Calculated properties

With LAK ΔSCF on r²SCAN geometries, we obtain for an O atom (neighbours Ga at 1.88 Å (which has 4 O), In at 2.18 Å (6 O), In at 2.26 Å (5 O), In at 2.29 Å (5 O); 2.72 Å from the defect) at an O vacancy (charge 0; the missing O was bonded to 2 In and 2 Zn; nearest metals Zn at 1.5 Å, Zn at 1.9 Å, In at 1.9 Å, In at 2.4 Å and Ga at 3.5 Å) in a-InGaZnO4 obtained at a quenching rate of 270 K ps⁻¹ (remark: not checked against measurements; a learned potential made the glass) a core-level O 1s binding-energy shift (relative to its element's mean in the defect-free film) of 0.07 eV. Calculations on an O atom (bonded to S, and to Si of the surface) of intact adsorbed MeSO3H on dehydrated a-SiO2 surface carrying free OH groups (1.4 per nm²) alongside strained, exposed Si atoms (0.69 nm⁻² coverage) with HSE06 ΔSCF on r²SCAN+rVV10 geometries (remark: not checked against measurements; one small patch, and a learned potential made the glass; the surface is metastable, as it has a lower form; at best metastable, as a reacted form is lower) yield a core-level O 1s binding-energy shift (relative to O bonded to S in gaseous MeSO3H) of 1.34 eV. With LAK ΔSCF on r²SCAN geometries, we obtain for an O atom (neighbours Ga at 1.86 Å (which has 4 O), In at 2.09 Å (5 O), In at 2.17 Å (6 O), In at 2.60 Å (6 O)) in amorphous 3:1:1 indium-gallium-zinc oxide (undefected host, quenched structure no. 3) (remark: not checked against measurements; a learned potential made the glass) a core-level O 1s binding-energy shift (relative to its element's mean in the defect-free film) of 0.09 eV. Calculations on As on Hf's site in monoclinic HfO2 [P21/c] (charge -1, atom: O with 1 As at 1.87 Å and 2 Hf at 2.11 to 2.12 Å, 1.9 Å from the defect) with HSE06 ΔSCF on r²SCAN geometries (remark: such values missed their lab check) yield a core-level O 1s binding-energy shift (relative to the same site in the perfect crystal) of 0.40 eV and a core-level O 1s binding-energy shift (relative to the mean over O's sites in the perfect crystal) of 0.14 eV. With LAK ΔSCF on r²SCAN geometries, we obtain for an O atom (neighbours Ga at 1.86 Å (which has 4 O), Zn at 2.02 Å (4 O), Zn at 2.12 Å (4 O), Ga at 2.17 Å (4 O); 2.31 Å from the defect) at interstitial H (charge -1; as H on metal; nearest metals Ga at 1.6 Å, Zn at 1.8 Å, Zn at 2.8 Å, Ga at 2.9 Å and Ga at 2.9 Å) in amorphous Ga-Zn oxide (Ga:Zn = 1:2) (remark: not checked against measurements; a learned potential made the glass; usually not the lowest form at this charge; without the cell's charged background, about 0.2 eV higher per unit of positive charge) a core-level O 1s binding-energy shift (relative to its element's mean in the defect-free film) of -0.01 eV. Calculations on an O atom (neighbours Zn at 1.91 Å (which has 4 O), Zn at 1.94 Å (4 O), In at 2.01 Å (5 O); 3.25 Å from the defect) at an O vacancy (charge +2; the missing O was bonded to 1 In, 1 Ga and 1 Zn; nearest metals Zn at 2.2 Å, In at 2.2 Å, Ga at 2.3 Å, Zn at 3.3 Å and In at 3.4 Å) in amorphous In-Ga-Zn oxide (In:Ga:Zn = 4:2:3) with LAK ΔSCF on r²SCAN geometries (remark: not checked against measurements; a learned potential made the glass; without the cell's charged background, about 0.2 eV higher per unit of positive charge) yield a core-level O 1s binding-energy shift (relative to its element's mean in the defect-free film) of -1.02 eV. With HSE06 ΔSCF on r²SCAN geometries, we obtain for an O atom (of a hydroxyl; neighbours In at 2.20 Å (which has 5 O), Zn at 2.27 Å (4 O), In at 2.49 Å (6 O); H at 0.977 Å; 0.98 Å from the defect) at interstitial H (charge +1; as a hydroxyl; nearest metals Zn at 2.6 Å, In at 2.6 Å, In at 2.6 Å, Zn at 3.0 Å and Ga at 3.0 Å) in amorphous 2:1:1 indium-gallium-zinc oxide (remark: a learned potential made the glass; without the cell's charged background, about 0.2 eV higher per unit of positive charge) a core-level O 1s binding-energy shift (relative to its element's mean in the defect-free film) of 1.55 eV. With HSE06 ΔSCF on r²SCAN geometries, we obtain for an O atom (neighbours Ga at 1.93 Å (which has 4 O), In at 2.18 Å (5 O), In at 2.24 Å (6 O), In at 2.24 Å (5 O); 2.46 Å from the defect) at an O vacancy holding one H (charge +1; as H on metal; the missing O was bonded to 1 In, 2 Ga and 1 Zn; nearest metals Ga at 1.8 Å, In at 2.0 Å, Ga at 2.5 Å, Zn at 2.6 Å and Ga at 3.7 Å) in amorphous In-Ga-Zn oxide (In:Ga:Zn = 1:2:1) (remark: not checked against measurements; a learned potential made the glass; without the cell's charged background, about 0.2 eV higher per unit of positive charge) a core-level O 1s binding-energy shift (relative to its element's mean in the defect-free film) of 0.96 eV. Calculations on an O atom (bonded to 1 Si at 1.59 Å and 1 Hf at 2.01 Å with an angle of 146°; 1.3 Å into the amorphous SiO2 from the interface) in a stack of m-HfO2(001) on a-SiO2 with HSE06 ΔSCF (remark: atoms' shifts narrowly missed their lab check; one small model of the interface; includes this model's interface dipole) yield a core-level O 1s binding-energy shift (relative to the mean line inside the monoclinic HfO2) of -0.07 eV. Calculations on an O atom (in C2H4O2; bonded to C, and to Si of the surface) of reacted acetic acid (inserted into a surface Si-Si bond) on dimerized Si(100) (2×1) with a monolayer of H, one on each dimer atom (0.85 nm⁻² coverage) with PBEsol ΔSCF on r²SCAN+rVV10 geometries (remark: not checked against measurements; other products may be lower) yield a core-level O 1s binding-energy shift (relative to O bonded to C in gaseous AcOH) of -1.78 eV. Calculations on an O atom (neighbours In at 2.00 Å (which has 6 O), In at 2.09 Å (5 O), In at 2.10 Å (6 O); 3.38 Å from the defect) at an O vacancy holding one H (charge +1; as H on metal; the missing O was bonded to 2 In and 2 Zn; nearest metals In at 1.9 Å, Zn at 1.9 Å, In at 2.4 Å, Zn at 2.4 Å and Zn at 3.7 Å) in amorphous In-Ga-Zn oxide (In:Ga:Zn = 2:1:3) with r²SCAN ΔSCF (remark: not checked against measurements; a learned potential made the glass; without the cell's charged background, about 0.2 eV higher per unit of positive charge) yield a core-level O 1s binding-energy shift (relative to its element's mean in the defect-free film) of -0.55 eV. Calculations on an O atom (bonded to 1 Si at 1.64 Å and 2 Al at 1.87 to 1.92 Å; 0.5 Å into the amorphous SiO2 from the SiO2/Al2O3 interface nearest the channel's lower face) in a stack of Al2O3/SiO2 on Si(001) with r²SCAN ΔSCF on HSE06 geometries (remark: atoms' shifts narrowly missed their lab check; one small model of the interface) yield a core-level O 1s binding-energy shift (relative to the mean line inside the amorphous SiO2 on the channel's upper face) of 0.18 eV. With PBEsol ΔSCF on r²SCAN geometries, we obtain for an O atom (bonded to 1 B at 1.42 Å, 1 Ti at 2.06 Å and 1 Hf at 2.12 Å; bonded to the added B; 1.9 Å into the amorphous HfO2 from the electrode's outer plane) at interstitial B (2.4 Å into the amorphous HfO2 from the electrode's outer plane) in a stack of amorphous HfO2 film with TiN(001) top and bottom electrodes and 5.2 × 10¹⁴ cm⁻² of extra oxygen (remark: atoms' shifts narrowly missed their lab check; one small model of the interface; the stack has a lower, rebuilt form; includes a wider rearrangement of the stack; the shift's zero is unsure by a few tenths of an eV) a core-level O 1s binding-energy shift (relative to the mean line 3 to 5.5 Å from the metal in the amorphous HfO2 without the defect) of 1.46 eV, an initial-state part of the O 1s shift (relative to the mean line 3 to 5.5 Å from the metal in the amorphous HfO2 without the defect) of 1.29 eV and a final-state (screening) part of the O 1s shift (relative to the mean line 3 to 5.5 Å from the metal in the amorphous HfO2 without the defect) of 0.17 eV. Calculations on an As dopant on an Al site (As_Al) in corundum (Al2O3) (charge -2, atom: O with 3 Al at 1.82 to 1.91 Å and 1 As at 2.00 Å, 2.0 Å from the defect) with HSE06 ΔSCF on r²SCAN geometries (remark: such values missed their lab check) yield a core-level O 1s binding-energy shift (relative to the perfect crystal) of -1.32 eV. With r²SCAN ΔSCF on HSE06 geometries, we obtain for an O atom (bonded to 2 Si at 1.62 to 1.66 Å with an angle of 126°; 0.1 Å into the Si from the interface) in a stack of SiO2 on (111) silicon (model 2) (remark: atoms' shifts narrowly missed their lab check; one small model of the interface; includes this model's interface dipole) a core-level O 1s binding-energy shift (relative to the mean line inside the amorphous SiO2) of -1.32 eV. With HSE06 ΔSCF on r²SCAN geometries, we obtain for an O atom (neighbours Zn at 1.97 Å (which has 5 O), Zn at 1.98 Å (4 O), Zn at 2.02 Å (5 O), In at 2.21 Å (6 O)) in amorphous InZnO_x (In/Zn = 1/3) (undefected host, quenched structure no. 1) (remark: not checked against measurements; a learned potential made the glass) a core-level O 1s binding-energy shift (relative to its element's mean in the defect-free film) of -0.34 eV. With LAK ΔSCF on r²SCAN geometries, we obtain for an O atom (neighbours Ga at 1.84 Å (which has 3 O), Ga at 1.86 Å (4 O), Zn at 1.87 Å (4 O); 2.96 Å from the defect) at an O vacancy (charge 0; the missing O was bonded to 3 Ga; nearest metals Ga at 1.5 Å, Ga at 1.6 Å, Ga at 2.2 Å, Ga at 3.4 Å and Ga at 3.7 Å) in amorphous Ga-Zn oxide (Ga:Zn = 5:1) (remark: not checked against measurements; a learned potential made the glass) a core-level O 1s binding-energy shift (relative to its element's mean in the defect-free film) of -0.06 eV. With HSE06 ΔSCF, we obtain for an O atom (bonded to 1 H at 0.99 Å, 1 Zn at 1.94 Å and 2 In at 2.15 to 2.35 Å; bonded to the added H; 4.8 Å into the amorphous InGaZnO4 from the interface) at Mg on Ga's site with added H (charge 0; 4.3 Å into the amorphous InGaZnO4 from the interface) in a stack of amorphous SiO2 on amorphous InGaZnO4 (model 2) (remark: atoms' shifts narrowly missed their lab check; one small model of the interface) a core-level O 1s binding-energy shift (relative to the mean line inside the amorphous InGaZnO4 without the defect) of 1.85 eV. Calculations on the vacancy–Si complex (V_O–Si_Hf) in ZrHfO4 [Pc, no. 7] (polar orthorhombic phase, Hf and Zr in alternate (001) planes, charge +2, on the O site with 2 Hf at 2.04 to 2.14 Å and 1 Zr at 2.17 Å, atom: O with 1 Si at 1.68 Å, 2 Zr at 2.24 to 2.74 Å and 1 Hf at 2.77 Å, 1.7 Å from the defect) with PBEsol ΔSCF on r²SCAN geometries (remark: such values missed their lab check) yield a core-level O 1s binding-energy shift (relative to the same site in the perfect crystal) of 0.54 eV and a core-level O 1s binding-energy shift (relative to the mean over O's sites in the perfect crystal) of 0.77 eV. With r²SCAN ΔSCF on r²SCAN+rVV10 geometries, we obtain for an O atom (in OH; bonded to H, and to 3 Ru of the surface) of reacted MeSO3H (split into CH3O2S (on Ru) and OH (on Ru)) on clean Ru(0001) (0.99 nm⁻² coverage) (remark: not checked against measurements; other products may be lower) a core-level O 1s binding-energy shift (relative to O bonded to H and S in gaseous MeSO3H, after adding the adsorbate-free surface's work function) of -3.85 eV, an initial-state part of the O 1s shift (relative to O bonded to H and S in gaseous MeSO3H, after adding the adsorbate-free surface's work function) of 0.02 eV and a final-state (screening) part of the O 1s shift (relative to O bonded to H and S in gaseous MeSO3H, after adding the adsorbate-free surface's work function) of -3.87 eV. With r²SCAN ΔSCF, we obtain for an O atom (neighbours Ga at 1.81 Å (which has 4 O), Ga at 1.92 Å (4 O), Ga at 1.94 Å (5 O); H at 2.26 Å; 2.26 Å from the defect) at an O vacancy holding one H (charge -1; as H on metal; the missing O was bonded to 3 Ga; nearest metals Ga at 1.3 Å, Ga at 1.8 Å, Ga at 2.5 Å, Ga at 3.0 Å and Ga at 3.1 Å) in Ga2O3 in the amorphous phase (remark: not checked against measurements; a learned potential made the glass; metals trap two of the electrons, and in HSE06 such forms are almost never as stable as charge +1; without the cell's charged background, about 0.2 eV higher per unit of positive charge) a core-level O 1s binding-energy shift (relative to its element's mean in the defect-free film) of -0.47 eV.